{"compound": "disilicon dinitride oxide", "space_group": "Cmc2_1", "system": "pair made of a substitutional aluminum impurity at the silicon site and oxygen on the nitrogen site, charge -1, spin 1/2, about C1 symmetry, nucleus: O with 2 Si at 1.62 to 1.63 Å, 3.54 Å from the atom with the most spin", "method": "hybrid DFT (HSE06)", "remark": "this charge is never the stable one", "¹⁷O principal hyperfine coupling constant (smallest in magnitude) [MHz]": -5.71, "¹⁷O principal hyperfine coupling constant (middle by magnitude) [MHz]": -5.73, "¹⁷O A-tensor eigenvalue of largest magnitude [MHz]": -9.81, "core-polarization contribution to the ¹⁷O isotropic hyperfine coupling constant [MHz]": 0.77}
{"compound": "zirconium disilicide", "space_group": "Cmcm", "system": "phosphorus in an interstitial position, lowest-energy site, P referenced to PH3 with H2 as by-product", "method": "RPBE on rescaled r2SCAN geometries", "remark": "not checked against measurements", "dissolution energy neglecting zero-point vibrations [eV]": 3.04, "energy of dissolution (r2SCAN ZPVE included) [eV]": 2.86}
{"compound": "amorphous multicomponent oxide with In, Ga and Zn cations in a mole ratio of 2:3:1", "system": "Zn atom (bonded to 5 O; 2.63 Å from the defect) at interstitial H (charge -1; as H on metal; nearest metals In at 1.8 Å, Ga at 1.9 Å, In at 2.5 Å, Zn at 2.6 Å and In at 3.2 Å)", "method": "HSE06 on r2SCAN geometries", "remark": "such values missed their lab check; a learned potential made the glass; usually not the lowest form at this charge", "⁶⁷Zn quadrupole coupling constant (C_Q) [MHz]": -5.6}
{"compound": "α-cristobalite SiO2(101) with 4.9 single silanols per nm²", "system": "C atom (in CHFeO2; bonded to H and 2 O) of the adsorbed product of the step O-Fe(C5H5)* + HCOOH → O-Fe(O2CH)* + CpH (earlier: FeCp2 binds at O-H and loses Cp as CpH), coverage 0.61 per nm²", "method": "PBEsol ΔSCF on r2SCAN+rVV10 geometries", "remark": "its lab check passed, but had no case like this; the product may have lower forms; less sure, as electrons probably drifted into a level that the hole pulls down", "C 1s core-level binding energy (CLBE, from the surface's pre-adsorption vacuum level, aligned to one measured peak) [eV]": 293.87}
{"compound": "bare Cu(100)", "system": "ordered monolayer of the phosphonic acid C11H23O3P (R-PO(OH)2 → RPO3H* + ½ H2, R = undec-10-enyl), 3.94 molecules per nm², 1 per cell", "method": "r2SCAN+rVV10 on rev-vdW-DF2 geometries", "remark": "this kind of calculation missed its lab check; such changes were mostly too negative", "change in work function after coating (Δφ) [eV]": -1.12}
{"compound": "CH3NC(CH3)O(a) → CH3C(O)NCH2(a) + H(a) on the Co(0001) facet", "method": "rev-vdW-DF2", "transition-state C–H bond length for the bond being broken [Å]": 1.54, "TS imaginary mode frequency with a frozen slab (absolute value) [1/cm]": 987, "net QTAIM charge on the adsorbate in the transition state [e]": -0.71, "change in forward activation energy on including zero-point energy [eV]": -0.17}
{"compound": "β-Si3N4(0001) terminated with 6.0 NH2 and 6.0 NH groups per nm²", "system": "reaction N-H* + TaCl5 → N-TaCl4* + HCl (first ligand exchange), cell cross-section 1.50 nm² parallel to the surface", "method": "r2SCAN+rVV10", "remark": "other bonds change too", "zero-point energy correction to the reaction energy from the separated reactants to the separated products [eV]": -0.12}
{"compound": "ferroelectric LiNbO3", "space_group": "R3c", "system": "vanadium (V, which isn't a vacancy) on Nb's site", "method": "DD-RSH-CAM", "remark": "a further charge may be stable; this method missed its lab check", "q_min (lowest stable charge state) [e]": -3}
{"compound": "baddeleyite-type hafnia", "system": "pair made of a substitutional fluorine impurity at the oxygen site and a substitutional yttrium impurity at the hafnium site, charge -1, spin 1/2, on the O site with 3 Hf at a mean 2.08 Å, about C1 symmetry, nucleus: Hf with 6 O at 2.07 to 2.27 Å and 1 F at 2.16 Å, with the most spin", "method": "r2SCAN on HSE06 geometries", "net unpaired spin inside the atomic Voronoi polyhedron [electrons]": 0.265}
{"compound": "gaseous CrO(OiPr)2", "system": "name: diisopropoxooxochromium", "method": "ωB97M-V//ωB97X-D3(BJ)", "remark": "not checked against measurements", "adiabatic electron affinity [eV]": 1.80}
{"compound": "bare β-Ga2O3(010)", "system": "ordered monolayer of the alcohol C18H38O (R-OH → RO* + H*, R = octadecyl, H* on a surface anion), 4.37 molecules per nm², 3 per cell", "method": "optB88-vdW on rev-vdW-DF2 geometries", "remark": "this kind of calculation missed its lab check; such changes were mostly too negative", "work function shift ΔΦ on coating (vacuum-level step, excluding band bending) [eV]": -1.81}
{"compound": "4H-silicon carbide", "system": "pair made of a substitutional sulfur impurity at the carbon site and a substitutional titanium impurity at the silicon site, 4H structure, net charge +2, at the C position with 4 Si atoms 1.89 Å away and the Si position with 4 C atoms 1.88 to 1.89 Å away", "method": "DFT (r2SCAN)", "remark": "such values missed their lab check", "C 1s binding-energy shift from the defect-free crystal in the initial-state approximation (average of 3 atoms 2.3 Å from the defect center) [eV]": 0.46, "Si 2p binding-energy shift from the defect-free crystal in the initial-state approximation (average of 3 atoms 2.9 Å from the defect center) [eV]": 1.26, "C 1s binding-energy shift from the defect-free crystal in the initial-state approximation (average of 4 atoms 3.4 Å from the defect center) [eV]": 0.83, "initial-state chemical shift of the carbon 1s binding energy for one atom 3.5 Å from the centre of the defect, referenced to the perfect lattice [eV]": 1.78, "Si 2p binding-energy shift from the defect-free crystal in the initial-state approximation (average of 3 atoms 3.6 Å from the defect center) [eV]": 0.83, "C 1s binding-energy shift from the defect-free crystal in the initial-state approximation (average of 3 atoms 4.3 Å from the defect center) [eV]": 0.87}
{"compound": "freestanding (100)-oriented rutile SnO2 (P42/mnm) film 6 cation layers thick", "system": "2×1 supercell, 1 × (O adsorbed as peroxide) per 30 Å² cell on each surface", "method": "r2SCAN+rVV10", "remark": "not checked against measurements", "mean effective coordination number CN_eff for cation plane 1 from the top surface and its counterpart from the bottom surface": 5.3, "mean effective coordination number CN_eff for cation plane 2 from the top surface and its counterpart from the bottom surface": 6.0, "mean effective coordination number CN_eff for cation plane 3 from the top surface and its counterpart from the bottom surface": 6.0}
{"compound": "α-aluminum oxide", "space_group": "R-3c", "system": "pair made of a substitutional gallium impurity at the aluminum site and a substitutional lanthanum impurity at the aluminum site, charge +1, spin 1/2, about C1 symmetry, nucleus: Al with 6 O at 1.79 to 2.04 Å, 2.0 Å from the atom with the most spin", "method": "r2SCAN on HSE06 geometries", "remark": "the isotropic part lacks core polarization", "²⁷Al Fermi contact coupling A_iso [MHz]": -11.2, "²⁷Al anisotropic hyperfine constant b (A∥ = a + 2b) [MHz]": 0.58}
{"compound": "the reaction TiI4* + H* → TiI3* + HI* on Al-terminated Al3Ti(110) precovered with 17.1 H per nm²", "system": "1.4 nm² cell", "method": "RPBE//rev-vdW-DF2", "remark": "the surface itself rearranges; the layer rearranges into a higher form than its reference, and a lower one may exist; an adsorbed state may be short-lived; it may split as it lands; close to its periodic image, so may depend on the cell's size; the search may have missed a lower arrangement of the layer", "reaction barrier referenced to the separately adsorbed reactants [eV]": 1.32}
{"compound": "tungsten disilicide", "space_group": "I4/mmm", "system": "beryllium diffusing interstitially", "method": "DFT (r2SCAN)", "remark": "not checked against measurements", "Em along [001] [eV]": 3.03, "upper bound on the migration barrier for three-dimensional diffusion [eV]": 3.34}